First-principles data

We ran r²SCAN+rVV10 on Rb<sub>2</sub>CrP<sub>2</sub> (C2/m, No. 12) and found that its total magnetic moment per atom is 0.00 μB per atom.
When Ta<sub>2</sub>I<sub>7</sub>Br (Cm, No. 8) is calculated with r²SCAN+rVV10, the energy relative to competing phases is 26 meV per atom.
We ran r²SCAN+D4 on Nb<sub>2</sub>I<sub>7</sub>Br (Cc, No. 9) and found that its formation energy per atom is -0.65 eV atom⁻¹.
When Ba<sub>2</sub>FeSbO<sub>6</sub> (R-3m, No. 166) is calculated with r2SCAN, the total magnetic moment per atom is 0.00 μB per atom.
We ran r²SCAN+rVV10 on Tl<sub>2</sub>PbF<sub>6</sub> (P-3m1, No. 164) and found that its calculated bandgap energy is 2.67 eV.
When NaBiCu<sub>2</sub>O<sub>4</sub> (Fmm2, No. 42) is calculated with r2SCAN, the atomic volume is 12.8 A^3/atom.
We ran PBE on ScBeSi<sub>2</sub> (P4/nmm, No. 129) and found that its total magnetic moment per atom is 0.00 μB per atom.
We ran DD-r²SCANH with spin-orbit coupling on tetragonal BiOI and found that its smallest vertical gap relative to the band gap E<sub>g</sub>, both from DD-r2SCANH is 0.08 eV.
We ran r²SCAN+U on Ba<sub>2</sub>Co<sub>2</sub>O<sub>5</sub> (P2<sub>1</sub>/c, No. 14) and found that its formation energy per atom is -2.03 eV atom⁻¹.
We ran optB86b-vdW on PNH3I3 (P1) and found that its atomic volume is 23.8 A^3/atom.
We ran r²SCAN+rVV10 on NaSrSb (F-43m, No. 216) and found that its crystallographic density D<sub>x</sub> is 3.52 g/cm^3, its energy relative to competing phases is 68 meV per atom and its E<sub>coh</sub> per atom is 2.92 eV atom⁻¹.
When CoPd2Se4 (C2/m) (double counting: fixed, kelvin: 600) is calculated with PBEsol+DMFT at 600 K with a fixed double counting, paramagnetic, the DMFT spectral gap in the paramagnetic state is 0.0 eV, the DMFT mass enhancement 1/Z is 1.3, the DMFT electronic specific heat coefficient per formula unit is 13.8 mJ/(mol K²), the largest long-time local moment (z component, paramagnetic DMFT) is 0.4 μB and the largest single-axis instantaneous local moment from dynamical mean-field theory is 1.48 μB.
We ran r²SCAN+U on Ba2CoUO6 (Fm-3m) and found that its atomic volume is 14.8 A^3/atom.
When VW2ReB4 (Pmm2) is calculated with r2SCAN, the calculated bandgap energy is 0.00 eV.
When LiTiO<sub>2</sub> (I4<sub>1</sub>/a, No. 88) is calculated with r²SCAN+U, the maximum local magnetic moment is 0.67 μB and the spontaneous magnetization is 0.00 T.
We ran PBE+D3 on C<sub>4</sub>O<sub>2</sub>N<sub>4</sub>S<sub>2</sub> (C2/m, No. 12) and found that its formation energy per atom is 0.01 eV atom⁻¹.